Computed values

## Ca6ZrSe8 (Fm-3m), element: Se
DFT-r2SCAN results
avg. screening shift (Se 3d5/2): 0.99 eV